Simulation summary

Task: estimate the r2SCAN+rVV10 result for a w-Al$_{0.67}$Sc$_{0.33}$N(0001) capacitor (Pt(111) electrodes, shorted, V = 0) (8 cation planes thick, ordered alloy with zigzag chains of the rarer cation, fcc Pt strained to fit the film, abrupt single-domain model, with Ru in place of the metal of the electrode's first plane at its top interface, at the bottom electrode) (remark: this method missed its lab check; an electrode reconstructed; includes any change in the interface's bonding).
Answer: Δφ$_{Bn}$ on switching P from pointing toward the electrode to pointing away from it -0.42 eV and effective screening length λ$_{eff}$ -0.017 Å

Q: What does r²SCAN give for the ($\mathrm{Nb_{Mo}}$ + $\mathrm{O_{S}}$) complex in 2H-molybdenum disulphide (2H polytype, at the measured lattice, charge -1, atom: Nb with 1 O at 2.08 Å and 5 S at 2.44 to 2.45 Å, part of the defect)?
A: The ground-state Bader charge of Nb is 1.75 e.

Task: estimate the G0W0@ωB97X-D3(BJ)//ωB97X-D3(BJ) result for gaseous ZnMe2(SMe2) (name: (dimethyl sulfide)dimethylzinc).
Answer: binding energy of occupied level 1 counted down from the HOMO, degenerate levels counted once 8.9 eV

Q: What does r²SCAN give for Cl diffusion along the Σ5 (310)[001] symmetric tilt grain boundary in fcc Cu (remark: this method missed its lab check)?
A: The diffusion activation energy along [001], including any defect formation is 1.00 eV, the diffusion activation energy along [1-30], including any defect formation is 1.35 eV, the minimum activation energy over directions, referenced to bulk diffusion is -0.44 eV and the lowest grain-boundary diffusion activation energy relative to bulk, including the segregation energy is -1.76 eV.

Task: estimate the GGA-PBEsol result for wurtzite AlN co-doped with Ca (16.7% of cation sites) and Ti (16.7% of cation sites) ((0001) film, 0% biaxial strain, Al$_{32}$Ca$_8$Ti$_8$N$_{48}$ SQS cell, homogeneous polarization switching via the h-BN-like structure) (remark: not checked against measurements).
Answer: ferroelectric switching barrier 289.6 meV per formula unit, reaction energy of polarization switching, E$_{final}$ − E$_{initial}$, without dopant rearrangement -4.9 meV per formula unit and switched charge density along c divided by two (P$_s$) 117.7 μC/cm²

Task: estimate the r2SCAN with a full core hole result for an O atom (neighbours Ga at 1.91 Å (which has 6 O), In at 2.09 Å (5 O), In at 2.23 Å (6 O)) in amorphous In-Ga oxide (In:Ga = 1:2) (defect-free, quenched sample 7, 1 eV broadening, energy scale calibrated to ZnO's measured peak) (remark: not checked against measurements; a learned potential made the glass).
Answer: absolute height of the 1st of 4 peaks in the oxygen K-edge absorption spectrum 0.89 Mb, X-ray absorption cross-section σ at the 2nd of 4 O K-edge peaks 0.82 Mb, O K-edge NEXAFS cross section at the 3rd of 4 maxima 0.66 Mb and σ$_{abs}$ at the 4th of 4 O K-edge maxima 0.48 Mb

Task: estimate the HSE result for the ($\mathrm{Ca_{Al}}$ + $\mathrm{Mg_{Al}}$) complex in sapphire (aluminum oxide) (q = -1, S = 1/2, approximately C1 symmetry).
Answer: total spin population on the Al atoms -0.01 electrons, total spin population on the Ca atoms 0.02 electrons, total spin population on the Mg atoms 0.00 electrons and total spin population on the O atoms 1.00 electrons

Q: What does RPBE//rev-vdW-DF2 give for SiH4 adsorbed on Ru/Si-terminated CsCl-type RuSi(110) precovered with 3.1 PF3 per nm² (0.97 nm² of surface per periodic cell) (remark: the same calculation in rev-vdW-DF2 missed its lab check on clean surfaces; an adsorbed state may be short-lived; it may split as it lands)?
A: The shift in adsorption energy vs. the clean surface (positive if weaker) is 0.50 eV.

Task: estimate the r2SCAN+rVV10 result for the clean NiAl(110) surface with an adsorbed Zn_2 cluster (lowest-energy non-flat-lying structure).
Answer: shortest Zn-Zn distance in the cluster 2.45 Å, min. distance to a surface nickel atom 2.35 Å, total Bader charge of the cluster 0.09 e, cluster-projected net spin moment, Hirshfeld scheme 0.0 μB and metal–support adhesion energy of the whole cluster, with the free cluster held in its adsorbed shape (positive if bound) 2.30 eV

Q: What does r2SCAN molecular dynamics give for the recoil ejection of O from the surface of bare (110) surface of rutile TiO$_2$ (initial kinetic energy 11.1 eV on the highest O atom (O-Ti bonds to the surface: 2), velocity 50° from the outward normal at a random open azimuth, 1.15 nm² cell, 0 K, one trajectory)?
A: The maximum force opposing ejection of the O atom is 5.10 eV/Å, the upward displacement of the O atom at maximum force is 0.84 Å, the polar emission angle as the O comes clear of the surface is 55 degrees, the E$_∥$ of O as it clears the surface is 0.52 eV, the kinetic energy of the substrate when O clears the surface is 1.52 eV and the max. displacement in the slab as the O gets clear is 0.57 Å.

Q: What does GGA-PBEsol give for the band of the scissor of CH2 bonded to C and N (mixed with the antisymmetric deformation of CH3 bonded to C; 2 modes per cell) at the reacting site before the step O-SiH2(NEt2)* + H2O → O-SiH2(OH)* + HNEt2 (earlier: SiH2(NEt2)2 binds at O-H and loses NEt2 as HNEt2) on amorphous InGaZnO$_4$ with a surface OH density of 6.9 nm⁻² (cell covering 1.2 square nanometres) (remark: such values missed their lab check in r2SCAN+rVV10; one small patch, and a learned potential made the glass)?
A: The harmonic vibrational frequency (intensity-weighted average) is 1425 cm⁻¹.

Task: estimate the r2SCAN with a full core hole result for an O atom (neighbours Zn at 1.92 Å (which has 4 O), Zn at 1.93 Å (4 O), Zn at 1.95 Å (5 O), Zn at 2.07 Å (5 O)) in amorphous GaZnO_x (Ga/Zn = 1/2) (quenched, defect-free, sample ID 6, 1 eV broadening applied, energy calibrant: measured ZnO peak) (remark: not checked against measurements; a learned potential made the glass).
Answer: absolute height of the 1st of 3 peaks in the oxygen K-edge absorption spectrum 0.85 Mb, X-ray absorption cross-section σ at the 2nd of 3 O K-edge peaks 1.02 Mb and O K-edge NEXAFS cross section at the 3rd of 3 maxima 0.53 Mb

Q: What does G0W0@ωB97X-D3(BJ)//ωB97X-D3(BJ) give for gaseous SiOI (name: iodooxosilicon) (remark: not checked against measurements)?
A: The binding energy of occupied level 7 counted down from the HOMO, degenerate levels counted once is 13.3 eV, the binding energy of occupied level 8 counted down from the HOMO, degenerate levels counted once is 15.2 eV, the binding energy of occupied level 9 counted down from the HOMO, degenerate levels counted once is 15.9 eV, the binding energy of occupied level 10 counted down from the HOMO, degenerate levels counted once is 22.2 eV, the binding energy of occupied level 11 counted down from the HOMO, degenerate levels counted once is 28.7 eV and the binding energy of occupied level 12 counted down from the HOMO, degenerate levels counted once is 29.3 eV.

Q: What does LDA on r2SCAN+rVV10 geometries give for (001)-oriented polar orthorhombic ZrO$_2$ (space group Pca2_1) between short-circuited (110)-oriented molybdenum electrodes (8 cation planes thick, bcc Mo strained to fit the film, abrupt single-domain model, polarization counted from cubic fluorite, with 1/2 O removed and 1/2 F added for each outermost cation at its top interface) (remark: not checked against measurements; such voltages were far off in lab checks, mostly with the wrong sign)?
A: The built-in bias from the top-minus-bottom electron barrier difference at zero electric displacement is 0.06 V.

Task: estimate the rev-vdW-DF2//r2SCAN+rVV10 result for the reaction Co(PEt3)* + PEt3(g) → Co(PEt3)2* at the added Co atom (originally bonded to 4 Cl) on CoCl$_2$(10-14) + 1 CoCl$_2$ unit (simulation cell with a 1.49 nm² cross-section parallel to the surface) (remark: not checked against measurements; another spin state is close in energy).
Answer: reaction energy of the ligand's uptake -1.25 eV

Q: What does r2SCAN on r2SCAN+rVV10 geometries give for γ-InSe (R3m) with 2 at.% of the Se sublattice occupied by Br (3.4×10^20 cm^-3) (layered bulk crystal, neutral dopants repeated periodically, site touching 3 In in the upper half of its layer along z, lattice constants of the undoped crystal (r2SCAN+rVV10), site symmetry 3m, SOC excluded) (remark: the same calculation in HSE06 missed its lab check; another form is close in energy, and other methods may prefer it; the sampled k-points may miss some valleys)?
A: The increase in the optical gap ΔE$_g$,opt (undoped host, equal electron density in jellium) is 0.826 eV, the optical effective mass for the same electron doping modelled by a uniform neutralising background instead of dopants is 0.314 m₀ and the unscreened ω$_p$ of the jellium-compensated pristine host at equal electron concentration is 1.22 eV.

Task: estimate the DD-RSH-CAM result for Ag on Dy's site in Dy2O3 [Ia-3] (on the 8a site with 6 O neighbours at a mean 2.28 Å).
Answer: ZPL (e⁻ capture at q = -1) 3.43 eV, Franck–Condon relaxation energy on electron trapping by the -1 charge state 1.46 eV, average vibrational quantum for electron capture by a centre of charge -1 57 meV, Huang–Rhys factor (lower bound) for electron capture in the -1 charge state 25.7, configuration-coordinate crossing-point barrier for electron capture by the -1 charge state 0.67 eV and peak photon energy emitted if electron capture by the -1 charge state is radiative 1.98 eV

Task: estimate the rev-vdW-DF2 result for the band of the Ge-H stretch of GeH bonded to Ge and two Si (one mode per cell) at the reacting site after the step O-H* + MoO2Cl2 → O-MoO2Cl* + HCl on Si$_{0.5}$Ge$_{0.5}$(100) decorated with OH on each dimer's Si atom and H on its Ge atom, zigzag along the row (cell covering 1.2 square nanometres) (remark: one random arrangement of the alloy; the product may have lower forms).
Answer: vibrational frequency in the harmonic approximation 2018 cm⁻¹

Q: What does DD-r2SCAN give for the ($\mathrm{v_{N}}$ + $\mathrm{H_{i}}$) complex in β-silicon nitride [#176] (3-fold Si-coordinated N site, mean distance 1.74 Å, total magnetic moment 0 μB for q = 0 and 1 μB for q = -1, metastable configuration for q = 0) (remark: one charge is never the lowest (negative U); such values missed their lab check)?
A: The lattice relaxation energy in charge state 0, starting from the relaxed structure of charge state -1 is 1.54 eV and the lattice relaxation energy in charge state -1, starting from the relaxed structure of charge state 0 is 1.46 eV.

Task: estimate the r²SCAN result for an O atom (bonded to 1 In, 1 Ga and 2 Zn; 3.15 Å from the defect) at interstitial H (charge -1; as a hydroxyl; nearest metals In at 2.5 Å, In at 2.5 Å, Zn at 2.5 Å, In at 2.8 Å and In at 3.0 Å) in a-InGaZnO (In:Ga:Zn = 4:1:1) (remark: not checked against measurements; a learned potential made the glass; metals trap two of the electrons, and in HSE06 such forms are almost never as stable as charge +1; includes a lasting rearrangement of the glass; without the cell's charged background, about 0.2 eV higher per unit of positive charge; with the core hole its sign may differ).
Answer: initial-state chemical shift of the O 1s binding energy from its mean in the defect-free film 0.72 eV and initial-state O 1s core-level shift (CLS) from the same atom's binding energy in the pristine structure 0.04 eV

Q: What does DD-PBE0 on HSE06 geometries give for the ($\mathrm{Zr_{Al}}$ + $\mathrm{N_{i}}$) complex in AlN (aluminum nitride) (charge -1, spin 1/2, about C1 symmetry, nucleus: Zr with 5 N at 2.04 to 2.13 Å, part of the defect, 2.04 Å from the atom with the most spin) (remark: this charge is never the stable one)?
A: The quadrupole interaction constant eQV_zz/h for zirconium-91 is -48.3 MHz and the Voronoi atomic spin population ρ is -0.008 electrons.

Q: What does RPBE give for a single W atom adsorbed at the B step edge (triangular microfacet) of Al(111) (remark: the same calculation in r2SCAN+rVV10 missed its lab check on barriers; the adatom is metastable, as it's lower once it enters or rearranges the surface; it may sink or react before it hops)?
A: The diffusion barrier for hops on the terrace above the step is 0.306 eV, the step-descent barrier by hopping, from the upper step edge is 0.766 eV, the Ehrlich-Schwoebel (ES) barrier, hopping mechanism, as descent saddle minus terrace saddle is 0.456 eV, the E$_{ex}$ for descent of the step (from the upper edge) is 0.049 eV and the Ehrlich-Schwoebel (ES) barrier, exchange mechanism, as descent saddle minus terrace saddle is -0.261 eV.

Q: What does rev-vdW-DF2 give for an adlayer of HfCp on Hf/N-terminated HfN(100) (1.54 nm² of surface per periodic cell) (remark: not checked against measurements; lies above a mixture of thinner and denser layers in rev-vdW-DF2)?
A: The average formation energy per adsorbate with respect to solid Hf, CH$_4$ gas and H$_2$ gas, 1.3 adsorbates/nm² is 4.62 eV, the average formation energy per adsorbate with respect to solid Hf, CH$_4$ gas and H$_2$ gas, 1.9 adsorbates/nm² is 4.32 eV and the average formation energy per adsorbate with respect to solid Hf, CH$_4$ gas and H$_2$ gas, 3.2 adsorbates/nm² is 4.20 eV.

Q: What does PBEsol on rescaled r2SCAN geometries give for an unsupported (11-20) film with a thickness of 0.65 nm, made of hexagonal MoP (molybdenum phosphide) [#187] (thickness: 4 atomic layers, adsorbate: F (ordered, top side only), coverage: 5.6 atoms/nm²) (remark: not checked against measurements)?
A: The adsorption energy per F atom relative to ½ F$_2$ (negative = bound, no ZPE) is -4.01 eV.

Task: estimate the HSE result for the ($\mathrm{Ti_{Si}}$ + $\mathrm{H_{i}}$) complex in 4H-silicon carbide [#186] (ground-state configuration in each charge state) (remark: not checked against measurements).
Answer: lowest eigenvalue of the elastic dipole tensor in charge state +1, with the Fermi level at the VBM (positive for lattice expansion) 5.7 eV, middle eigenvalue of the elastic dipole tensor, charge state +1, E$_F$ at the valence band maximum (positive for lattice expansion) 17.2 eV and largest eigenvalue of the defect force-dipole tensor at charge +1, with the Fermi level at the valence band edge (positive when the defect expands the lattice) 17.5 eV

Q: What does PBE0-D3(BJ)/SMD//B3LYP-D4 with no outer waters give for the uptake of one C$_5$H$_9$NO$_4$ molecule by [Zr(OH)$_4$(H$_2$O)$_2$](aq) to produce [Zr(C$_5$H$_8$NO$_4$)(OH)$_3$(H$_2$O)](aq) with loss of 2 H$_2$O (ligand, in any protonation state: L-glutamate) (remark: not checked against measurements, and ωB97M-V/SMD's mean absolute error on binding constants is 9.3 log units)?
A: The log10(K$_{eq}$) at T = 25 °C is 8.9.

Task: estimate the r²SCAN result for the Cl-N pair (Cl off-centre on a vacant Ru site and interstitial N) in Ru [P63/mmc] (96-site supercell) (remark: not checked against measurements; may include binding to the vacancy beside Cl; the interaction reaches far, so further shells and periodic images may matter; only an order of magnitude, with no vibrational entropy).
Answer: log10 of the equilibrium association constant K = [XY]/([X][Y]) in dilute solution at 100 °C (pair and free-solute concentrations per host atom) 15.0 and log10 of the equilibrium association constant K = [XY]/([X][Y]) in dilute solution at 400 °C (pair and free-solute concentrations per host atom) 8.5

Task: estimate the ωB97X-D3(BJ) result for gaseous Nb(iPr)F4 (name: tetrafluoro(isopropyl)niobium).
Answer: Nb(center)–C(ligand) distance 2.123 Å, shortest distance from the central niobium atom to a ligand fluorine atom 1.848 Å, longest Nb(center)–F(ligand) distance 1.877 Å, θ$_{min}$(C–Nb–F) 86 degrees, θ$_{max}$(C–Nb–F) 117 degrees and θ$_{min}$(F–Nb–F) 90 degrees

Q: What does r2SCAN ΔSCF on r2SCAN+rVV10 geometries give for a surface Mo atom (bonded to H and 10 Mo, and to C of the adsorbate; level with the adsorbate-free surface's top heavy atom; one of 3 alike) beside intact adsorbed Hf(MeCp)2Me(OMe) on bare Mo(110) surface (0.65 nm⁻² coverage) (remark: its lab check passed, but had no case like this; partly dissociated, with a bond stretched by over 18%; at best metastable, as a reacted form is lower)?
A: The E$_B$(Mo 3d5/2) (E$_F$ = 0, calibrated to one experimental line) is 227.66 eV, the Mo 3d5/2 core-level shift with respect to the substrate line is -0.23 eV, the Mo 3d5/2 BE shift from the substrate line (initial-state part only) is -0.09 eV and the final-state term of ΔE$_B$(Mo 3d5/2) relative to the substrate peak is -0.14 eV.

Q: What does r2SCAN with semicore states give for an In atom (bonded to 5 O at 2.10 to 2.20 Å) in amorphous In-Zn oxide (In:Zn = 1:3) (defect-free, quenched sample 6) (remark: such values missed their lab check, which had only other elements; a learned potential made the glass)?
A: The indium-115 quadrupolar coupling C_Q is -134 MHz.

Q: What does BEEF-vdW on rev-vdW-DF2 geometries give for an ordered monolayer of the amine C6H7N (R-NH2 → RNH2*, R = phenyl) on clean titanium (0001) surface (2-molecule cell, 3.85 molecules/nm²) (remark: not checked against measurements; r2SCAN+rVV10's magnetism here may be an artefact; not every molecule is bonded to the surface; a ring has leant over, and binds through its carbons; without spin, though the layer may be magnetic)?
A: The per-molecule reaction energy ΔE$_r$ (from the uncoated surface and gaseous reactant, ΔE$_r$ < 0 favorable) is -1.70 eV.

Task: estimate the rev-vdW-DF2//r2SCAN+rVV10 result for the reaction O-Zr(NMe2)3* + H2O → O-Zr(NMe2)2(OH)* + HNMe2 (co-reactant's ligand exchange; following O-H* + Zr(NMe2)4 → O-Zr(NMe2)3* + HNMe2; the grafted Zr is bonded to two O and one OH of the surface) on hydroxylated monoclinic ZrO$_2$ (001) with a bridging OH density of 7.5 nm⁻² (calculated in a cell of 1.07 square nanometers) (remark: r2SCAN+rVV10 missed its lab check on barriers; a higher saddle may lie on the way; a lower path may exist; the barrier may be largely the molecule's release from another site; the path ends above the lowest product, and the step's own rise may be far lower).
Answer: maximum rise in energy from any state to a later one on the full reaction and desorption profile 0.87 eV